Simulation summary

HSE run on tetragonal BaYMn₄P₄ (space group P4/mmm, no. 123) finished: density of states within about 0.4 eV of the Fermi level = 0.373 states/eV per atom, spin polarisation near the Fermi level = -19.38 %, largest spin moment on one atom = 3.545 μB
HSE run on NiAs-type scandium monotelluride (space group P6₃/mmc, no. 194), Pb on the Sc site (Pb_Sc), 1 of 24 replaced finished: density of states within about 0.4 eV of the Fermi level = 0.527 states/eV per atom
r²SCAN run on tetragonal WCo₂Ni (space group P4/mmm, no. 123), Pd on the Ni site (Pd_Ni), 1 of 8 replaced (remark: doubtful: the average over energy may be far from the value at the Fermi level itself, and can even change the other way) finished: density of states within about 0.4 eV of the Fermi level = 0.818 states/eV per atom
r²SCAN run on monoclinic BaCeI₄ (space group C2/c, no. 15) finished: density of states within about 0.4 eV of the Fermi level = 0.423 states/eV per atom, spin polarisation near the Fermi level = 74.34 %, largest spin moment on one atom = 1.619 μB
GGA-PBEsol run on rhombohedral Mn₂Fe₂Ni₃ (space group R3m, no. 160) finished: density of states within about 0.4 eV of the Fermi level = 1.469 states/eV per atom, spin polarisation near the Fermi level = -4.48 %, largest spin moment on one atom = 1.939 μB
HSE run on SrPtGa6 (space group P4/mmm), neutral Pt vacancy, 32-atom cell finished: density of states within about 0.4 eV of the Fermi level = 0.249 states/eV per atom
GGA-PBEsol run on orthorhombic ZrTiTa₂N₄ (space group Pmm2, no. 25), Hf on the Zr site (Hf_Zr), at a (001) biaxial strain of -1% (ordered structure's axes), site fraction 1/4 finished: density of states within about 0.4 eV of the Fermi level = 0.356 states/eV per atom
r2SCAN+D3(BJ) run on trigonal VW₂TaS₈ (space group P3m1, no. 156), neutral O in an interstitial position (Oᵢ), 36-atom simulation cell finished: density of states within about 0.4 eV of the Fermi level = 0.229 states/eV per atom, spin polarisation near the Fermi level = -22.36 %, net spin moment of the cell = 4.109 μB, largest spin moment on one atom = 0.977 μB
GGA-PBEsol run on hexagonal Pt₃B (space group P6₃22, no. 182), Se on the B site (Se_B), 1 of 6 replaced finished: density of states within about 0.4 eV of the Fermi level = 0.506 states/eV per atom
HSE run on tetragonal TaTi₆Nb₅Al₁₂ (space group I4mm, no. 107) finished: density of states within about 0.4 eV of the Fermi level = 0.473 states/eV per atom
r²SCAN run on tetragonal Ca₂ScPt₇P₃ (space group I4̄m2, no. 119), neutral Pt vacancy (V_Pt) (site 2 of 4), 26-atom simulation cell finished: density of states within about 0.4 eV of the Fermi level = 0.330 states/eV per atom
GGA-PBEsol run on CuGeAsTe (space group R3m), neutral Ge vacancy, 28-atom cell finished: density of states within about 0.4 eV of the Fermi level = 0.359 states/eV per atom
r²SCAN run on Co2Hf3Si4 (space group C2/m), neutral Hf vacancy (13-fold site), 27-atom cell finished: density of states within about 0.4 eV of the Fermi level = 0.502 states/eV per atom
r2SCAN+D3(BJ) run on trigonal InBi₄Te₇ (space group P3̄m1, no. 164), neutral Te-on-Bi antisite defect (Te_Bi) (site 1 of 2), 36-atom simulation cell (remark: doubtful: the average over energy may be far from the value at the Fermi level itself, and can even change the other way) finished: density of states within about 0.4 eV of the Fermi level = 0.189 states/eV per atom
GGA-PBEsol run on trigonal Sr₃Mn₂FeO₉ (space group P3m1, no. 156), neutral Mn-on-Sr antisite defect (Mn_Sr) (site 3 of 3), 45-atom simulation cell finished: density of states within about 0.4 eV of the Fermi level = 0.192 states/eV per atom, spin polarisation near the Fermi level = 47.22 %, net spin moment of the cell = 17 μB, largest spin moment on one atom = 3.227 μB
GGA-PBEsol run on hexagonal Ti₃Co₂Cu₃ (space group P6̄2m, no. 189) finished: density of states within about 0.4 eV of the Fermi level = 0.713 states/eV per atom